{"formula": "isolated Mo adatom on Cu(111) whose top layer contains In at a fraction of 1/4", "xc": "PBEsol", "remark": "not checked against measurements; functionals disagree on its spin; the added element's arrangement is assumed", "minimum activation energy for surface diffusion by hopping [eV]": 0.571, "exchange diffusion barrier with a surface atom [eV]": 0.923}
{"formula": "Mo adatom on bare TiC(100)", "xc": "r2SCAN+rVV10", "remark": "this method missed its lab check on barriers", "minimum activation energy for surface diffusion by hopping [eV]": 1.039}
{"formula": "isolated W adatom on Ru(0001) whose top layer contains Mn at a fraction of 1/4", "xc": "RPBE", "remark": "not checked against measurements; the added element's arrangement is assumed", "minimum activation energy for surface diffusion by hopping [eV]": 1.048}
{"formula": "Al adatom on bare TiN(100)", "xc": "RPBE", "remark": "the same calculation in r2SCAN+rVV10 missed its lab check on barriers; the program warned about an electronic state", "minimum activation energy for surface diffusion by hopping [eV]": 0.524}
{"formula": "single Rh adatom on Rh(111) with 25% of the surface-layer atoms replaced by Pd", "xc": "RPBE", "remark": "not checked against measurements; functionals disagree on its spin; the added element's arrangement is assumed", "minimum activation energy for surface diffusion by hopping [eV]": 0.482}
{"formula": "isolated Ru adatom on 2 ML of pseudomorphic Pt on Ir(111)", "xc": "RPBE", "remark": "not checked against measurements; the added element's arrangement is assumed", "minimum activation energy for surface diffusion by hopping [eV]": 0.167}
{"formula": "adsorbed Cu monomer on W(110) stretched biaxially by 1.5%", "xc": "RPBE", "remark": "not checked against measurements", "minimum activation energy for surface diffusion by hopping [eV]": 0.267}
{"formula": "single Ru atom adsorbed on the pristine β-Si3N4(0001) surface", "xc": "HSE06//r2SCAN+rVV10", "remark": "the same calculation in r2SCAN+rVV10 missed its lab check on barriers; assumes that the spin changes freely along the path; the surface is metastable, as it has a lower form", "minimum activation energy for surface diffusion by hopping [eV]": 2.345}